Calculated properties

Task: estimate the ωB97M-V//PBE0-D3(BJ) result for the gas-phase reaction Hf(OMe)4(NH2Me) → Hf(OMe)4 + MeNH2 (remark: not checked against measurements).
Answer: Gibbs energy of reaction at 500 K and 1 bar -4 kJ/mol and Gibbs energy of reaction at 700 K and 1 bar -34 kJ/mol

Task: estimate the ωB97M-V//PBE0-D3(BJ) result for the gas-phase reaction Ti(SiMe3)(OMe)3 → Ti(OMe)3 + SiMe3 (remark: not checked against measurements).
Answer: Gibbs energy of reaction at 500 K and 1 bar 96 kJ/mol and Gibbs energy of reaction at 700 K and 1 bar 55 kJ/mol